First-principles data

one Cd atom on a substrate-free 1T-ZrS₂ single layer with an isolated S vacancy in the upper atomic plane of S, at the site where it settles coming from above; r2SCAN+rVV10 (remark: the spin state depends on the k-mesh); μ_Cd (Hirshfeld): 0.00 μ_B; N↑ − N↓: 2 μ_B